Calculated properties

| Formula | Symmetry | Case | Functional | Remark | Result |
|---|---|---|---|---|---|
| diamond cubic Si | Fd-3m | Pt on Si's site next to interstitial Li, net spin 0 μB at charge +1 and 1 μB at charge 0 | HISS | the spin is unsure; such barriers missed their lab check, and real ones can be far lower | Marcus activation energy for electron capture by the defect in charge state +1 1.02 eV; Marcus barrier height for hole trapping at the defect with charge 0 0.55 eV |
| quartz (SiO2) | P3_221 | N_O-H_i associate, spin magnetic moments of 1 and 0 μB in charge states -1 and -2, respectively, metastable in charge state -2 | HISS | one charge is never the lowest (negative U); the pair isn't bound at some charges; the carrier changes its orbital on the way; one vibration describes it poorly; from an extrapolated curve; such barriers missed their lab check, and real ones can be far lower | Marcus activation energy for electron capture by the defect in charge state -1 0.15 eV; Marcus barrier height for hole trapping at the defect with charge -2 0.93 eV |
| monoclinic Ga2O3 | - | S_O-v_Ga associate, mean bond lengths 1.84 Å to the 4 O neighbours of the Ga site and 1.91 Å to the 3 Ga neighbours of the O site, net magnetization 1 μB at charge -2 and 0 μB at charge -3 | HSE06 | one charge is never the lowest (negative U); the host also self-traps holes; such barriers missed their lab check, and real ones can be far lower | Marcus barrier height for hole trapping at the defect with charge -3 0.95 eV |
| ordered Hf0.5Zr0.5O2 | Pc | Ag_Hf defect, total magnetic moment 1 μB for q = 0 and 0 μB for q = -1 | HSE06 | such barriers missed their lab check, and real ones can be far lower | Marcus activation energy for electron capture by the defect in charge state 0 2.39 eV |
| 4H-SiC | P63mc | C on Si's site next to a vacancy of Si, on the hexagonal site of Si and the quasi-cubic site of Si, net spin 3 μB at charge -1 and 2 μB at charge -2 | HISS | the spin is unsure; such barriers missed their lab check, and real ones can be far lower | Marcus activation energy for electron capture by the defect in charge state -1 0.19 eV |
| m-ZrO2 | - | substitutional vanadium on the Zr site, total magnetic moment 0 μB for q = +1 and 1 μB for q = 0 | DD-r²SCAN | such barriers missed their lab check, and real ones can be far lower | Marcus activation energy for electron capture by the defect in charge state +1 1.66 eV |